compound	space group	functional	V/N [Å3/atom]
YSnSbO6	P4_2nm	HSE06	12.7
MgRhSb	F-43m	r2SCAN	19.9